Calculated properties

HSE predicts that substitutional Pt on the Cd site (Pt_Cd) in zinc-blende cadmium monosulfide (F-43m, no. 216) has a nearest-neighbor Pt-S distance (charge state +1) of 2.39 Å, a magnitude of the Pt displacement from its lattice site for defect charge +1 of 0.03 Å, a nearest-neighbor Pt-S distance (charge state -1) of 2.31 Å and a magnitude of the Pt displacement from its lattice site for defect charge -1 of 0.84 Å.